Crystal; Space group; System; Functional; Remark; Result
CeRh2B2C; I4/mmm; (100) surface, 3.8 Å film; PBEsol; doubtful: the average over energy may be far from the value at the Fermi level itself, and can even change the other way; density of states within about 0.2 eV of the Fermi level 1.801 states/eV per atom
TiV; No. 129; (001)-oriented surface, 19.3 Å thick film; PBEsol; -; density of states within about 0.2 eV of the Fermi level 1.573 states/eV per atom
TiTa2Se4; C2/m; (110) surface, 13.1 Å film; BEEF-vdW; -; "density of states within about 0.2 eV of the Fermi level 0.424 states/eV per atom; spin polarisation near the Fermi level 59.34 %; largest spin moment on one atom 1.160 μB"
Y5Ir4Ni; No. 123; (110)-oriented surface, 4.7 Å thick film; r²SCAN+rVV10; doubtful; density of states within about 0.2 eV of the Fermi level 0.538 states/eV per atom
MoPd2; No. 166; (0001)-oriented surface, 13.5 Å thick film; rVV10; -; density of states within about 0.2 eV of the Fermi level 1.138 states/eV per atom
Mg2Ni4C; No. 141; (001)-oriented surface, 5.6 Å thick film; BLYP; -; density of states within about 0.2 eV of the Fermi level 0.807 states/eV per atom
Mg5Ag4Cu; No. 123; (101)-oriented surface, 12.6 Å thick film; HSE12s; doubtful; density of states within about 0.2 eV of the Fermi level 0.274 states/eV per atom
Ti3VC3; No. 63; (001)-oriented surface, 8.6 Å thick film; r²SCAN; -; density of states within about 0.2 eV of the Fermi level 0.460 states/eV per atom
CoCu2; I4/mmm; (001) surface, 16.5 Å film; PBEsol; -; "density of states within about 0.2 eV of the Fermi level 0.874 states/eV per atom; spin polarisation near the Fermi level -62.52 %; largest spin moment on one atom 1.597 μB"
MgRh2Zn2; No. 127; (100)-oriented surface, 13.8 Å thick film; r²SCAN; -; density of states within about 0.2 eV of the Fermi level 0.405 states/eV per atom
Ti6Sn2O; No. 225; (111)-oriented surface, 19.1 Å thick film; PBEsol; -; density of states within about 0.2 eV of the Fermi level 1.254 states/eV per atom
Ba5Sr4Mg; P4/mmm; (101) surface, 17.2 Å film; PBEsol; -; density of states within about 0.2 eV of the Fermi level 1.610 states/eV per atom
Ca3Ir2Ge4; No. 12; (010)-oriented surface, 8.6 Å thick film; r²SCAN; -; density of states within about 0.2 eV of the Fermi level 0.388 states/eV per atom
orthorhombic tungsten monoboride; -; (100)-oriented surface, 4.7 Å thick film; r²SCAN+rVV10; -; density of states within about 0.2 eV of the Fermi level 0.618 states/eV per atom
Fe3Al2; No. 43; (010)-oriented surface, 12.3 Å thick film; r²SCAN; doubtful: the cells may differ in a second way, such as a distortion that only some of them made, so their differences needn't come from the stated change; "density of states within about 0.2 eV of the Fermi level 0.557 states/eV per atom; spin polarisation near the Fermi level -30.15 %; largest spin moment on one atom 2.620 μB"
CaTiIr2Ge; No. 119; (100)-oriented surface, 4.0 Å thick film; r²SCAN; -; density of states within about 0.2 eV of the Fermi level 0.850 states/eV per atom
La3Pd2Au3; No. 63; (110)-oriented surface, 7.7 Å thick film; HSE06; -; density of states within about 0.2 eV of the Fermi level 0.509 states/eV per atom
ScNiC2; P4/nmm; -; SG4; -; density of states within about 0.2 eV of the Fermi level 0.426 states/eV per atom
Ta2VFe3; No. 194; (10-10)-oriented surface, 4.2 Å thick film; PBEsol; -; "density of states within about 0.2 eV of the Fermi level 1.677 states/eV per atom; spin polarisation near the Fermi level -8.81 %; largest spin moment on one atom 1.946 μB"
Ti4MoIr3; No. 139; (100)-oriented surface, 10.9 Å thick film; r²SCAN+SOC; -; density of states within about 0.2 eV of the Fermi level 0.567 states/eV per atom
MgLaPt4Al2; No. 166; (11-20)-oriented surface, 8.6 Å thick film; HSE06; -; density of states within about 0.2 eV of the Fermi level 0.345 states/eV per atom
PdSn; P63/mmc; -; PBEsol; -; "density of states within about 0.2 eV of the Fermi level 0.454 states/eV per atom; mean Fermi velocity 8.375 10⁵ m/s"
Co2Ga2Sn; No. 164; -; r²SCAN; -; density of states within about 0.2 eV of the Fermi level 0.703 states/eV per atom
AgCu2Al4; No. 107; (100)-oriented surface, 6.9 Å thick film; HSE06; doubtful: the cell's symmetry or starting geometry may have kept it from a lower structure; density of states within about 0.2 eV of the Fermi level 0.284 states/eV per atom